{"compound": "SrDy2O4", "space_group": "Pnma, No. 62", "method": "HSE06", "remark": "4f levels left out", "theoretical bandgap [eV]": 5.22}
{"compound": "Mg3Ni2Hg2", "space_group": "Cmmm, No. 65", "method": "r2SCAN+rVV10", "crystallographic density Dx [g/cm^3]": 8.16, "energy relative to competing phases [meV/atom]": 104, "cohesive energy of the solid [eV atom⁻¹]": 2.49, "electronic DOS g(EF) [per eV per atom]": 0.56}
{"compound": "Ni2Te3O8 (100)", "space_group": "C2/c, No. 15", "method": "r2SCAN+U", "specific surface energy [J m⁻²]": 0.52}
{"compound": "TaMn3Pd12", "space_group": "P4/mmm, No. 123", "method": "r2SCAN", "volume per atom [Å³/atom]": 14.9}
{"compound": "MgBeGe2As4", "space_group": "I-4, No. 82", "method": "G0W0 with spin-orbit coupling", "theoretical bandgap [eV]": 1.44}
{"compound": "NdSb3Te6", "space_group": "P21/m, No. 11", "method": "HSE06+D3", "formation energy per atom [eV atom⁻¹]": -0.51}
{"compound": "Ca2La2MgTi3O12", "space_group": "P1, No. 1", "method": "HSE06", "total (electronic + ionic) dielectric constant": 88.4, "experiment": "La0.5Ca0.5Mg0.25Ti0.75O3 (alloy): static permittivity 43 (ceramic, at 5.5 GHz)"}
{"compound": "Rb2AuI4", "space_group": "Pbam", "method": "r2SCAN", "crystallographic density Dx [g/cm^3]": 4.54, "energy relative to competing phases [meV/atom]": 46, "cohesive energy of the solid [eV atom⁻¹]": 2.43}
{"compound": "LaMg2ZnP3", "space_group": "P63/mmc, No. 194", "method": "Boltzmann equation in r2SCAN", "coherence fraction κC/(κP + κC) at 300 K from r2SCAN BTE calculations [%]": 1.47, "anisotropy factor κ_lat(max)/κ_lat(min) at T = 300 K from the BTE with the r2SCAN meta-GGA": 2.44, "worst-direction phonon thermal conductivity kph at 300 K (Boltzmann transport, r2SCAN) [W m-1 K-1]": 4.26, "mean relative phonon linewidth at 300 K (BTE, r2SCAN) [%]": 1.23, "orientation-averaged phonon thermal conductivity at 300 K from r²SCAN Boltzmann transport calculations [W m-1 K-1]": 8.35}
{"compound": "SrMg2Ga2N4 (120)", "space_group": "P4/m, No. 83", "method": "r2SCAN", "remark": "may be polar", "specific surface energy [J m⁻²]": 1.41}
{"compound": "Sr2GdCu3O7", "space_group": "Pmmm, No. 47", "method": "r2SCAN, with a whole hole", "remark": "may be 1 to 2 eV off in a magnet with no gap", "position of the first O K-edge XANES peak (full core hole) [eV]": 529.3, "energy of the first inflection in the oxygen K-edge XANES in the full core-hole (FCH) approximation [eV]": 528.0, "O K-edge XAS energy at maximum intensity, E_max (FCH) [eV]": 535.6}
{"compound": "ThRhSi3", "space_group": "I4mm, No. 107", "method": "r2SCAN", "bulk elastic modulus [GPa]": 139}